DFT results

| compound | symmetry | case | functional | result |
|---|---|---|---|---|
| tetragonal CaYFe2O5 | P4/mmm, no. 123 | - | DFT-PBEsol | lowest optical phonon at the zone centre (negative if imaginary) -77.85 cm⁻¹ |
| TaPd2Cu | I4/mmm | - | PET-OMat-S (machine-learned potential) | lowest optical phonon at the zone centre (negative if imaginary) 136.6 cm⁻¹ |
| LiNaBi2S4 | P2/m | - | DFT-PBEsol | lowest optical phonon at the zone centre (negative if imaginary) 46.57 cm⁻¹; mean electronic relative permittivity 9.247; long-wavelength refractive index (mean over directions) 3.041 |
| orthorhombic Cu3ClI2 | Imm2, no. 44 | - | PBEsol+D3(BJ) | lowest optical phonon at the zone centre (negative if imaginary) 36.33 cm⁻¹ |
| C6H5N3OS | P21 | at 4 GPa | r2SCAN+D3(BJ) | lowest optical phonon at the zone centre (negative if imaginary) 27.60 cm⁻¹ |
| monoclinic BaSbO3 | C2/m, no. 12 | - | SevenNet-l3i5 (machine-learned potential) | lowest optical phonon at the zone centre (negative if imaginary) 28.24 cm⁻¹ |
| hexagonal SrAgSb | P-6m2, no. 187 | - | PET-MAD-S 1.6 (machine-learned potential) | lowest optical phonon at the zone centre (negative if imaginary) 41.37 cm⁻¹ |
| triclinic InPS2Se2 | P1, no. 1 | - | PET-OMat-S (machine-learned potential) | lowest optical phonon at the zone centre (negative if imaginary) 50.79 cm⁻¹ |